{"formula": "C₂H₈Br₃CuNO", "sg": "P1̄, No. 2", "xc": "r2SCAN+rVV10", "compression modulus [GPa]": 17}
{"formula": "NiAs-type scandium monotelluride", "xc": "r2SCAN+rVV10", "compression modulus [GPa]": 70}
{"formula": "La6P5Te", "sg": "C2/m", "xc": "r2SCAN+rVV10", "compression modulus [GPa]": 75}
{"formula": "V6NiRh", "sg": "Pm-3", "xc": "r2SCAN", "compression modulus [GPa]": 224}
{"formula": "Tb₃Ni₁₃B₂", "sg": "P6/mmm, No. 191", "xc": "r2SCAN", "compression modulus [GPa]": 171}
{"formula": "V₃Mo₃Si₂", "sg": "R32, No. 155", "xc": "r2SCAN", "compression modulus [GPa]": 240}
{"formula": "Ba₂In₄Ga₃Sn", "sg": "P4̄m2, No. 115", "xc": "r2SCAN", "compression modulus [GPa]": 44}
{"formula": "TbCoSi₃", "sg": "I4mm, No. 107", "xc": "r2SCAN", "compression modulus [GPa]": 133}
{"formula": "Sc2Hf", "sg": "C2/m", "xc": "r2SCAN", "compression modulus [GPa]": 71}
{"formula": "Sr₂Zn₃Al", "sg": "P6̄m2, No. 187", "xc": "r2SCAN", "compression modulus [GPa]": 40}
{"formula": "BaAu₆Sb₂", "sg": "P4/mmm, No. 123", "xc": "r2SCAN", "compression modulus [GPa]": 67}
{"formula": "Hf₃Zr₃FeTe₂", "sg": "P6̄2m, No. 189", "xc": "r2SCAN", "compression modulus [GPa]": 121}
{"formula": "herbertsmithite (Cu₃Zn(OH)₆Cl₂)", "xc": "r2SCAN", "compression modulus [GPa]": 74}
{"formula": "Mn₂Co₂IrPdAl₂", "sg": "P4̄m2, No. 115", "xc": "r2SCAN", "compression modulus [GPa]": 180}
{"formula": "YMgPt", "sg": "P-62m", "xc": "r2SCAN", "compression modulus [GPa]": 91}
{"formula": "lanthanum yttrium sulfide", "sg": "P2₁/m, No. 11", "xc": "r2SCAN+rVV10", "compression modulus [GPa]": 74}
{"formula": "Ba₂P₂TeO₉", "sg": "P1̄, No. 2", "xc": "r2SCAN", "compression modulus [GPa]": 54}
{"formula": "Pd₂InGa₂", "sg": "P3̄m1, No. 164", "xc": "r2SCAN", "compression modulus [GPa]": 107}
{"formula": "Ba₄Y₂Cu₆NiO₁₅", "sg": "Cm, No. 8", "xc": "r2SCAN+U", "compression modulus [GPa]": 124}
{"formula": "Sc₇Co₂Te₂", "sg": "Imm2, No. 44", "xc": "r2SCAN", "compression modulus [GPa]": 74}
{"formula": "Co2P", "sg": "Pnma", "xc": "r2SCAN", "compression modulus [GPa]": 205}
{"formula": "Sc₃Zr₂TiN₆", "sg": "C2/m, No. 12", "xc": "r2SCAN", "compression modulus [GPa]": 239}
{"formula": "FeAlO3", "sg": "Pna21", "xc": "r2SCAN+U", "compression modulus [GPa]": 200}
{"formula": "Mg₄Ir₂AlSi", "sg": "P6̄m2, No. 187", "xc": "r2SCAN", "compression modulus [GPa]": 108}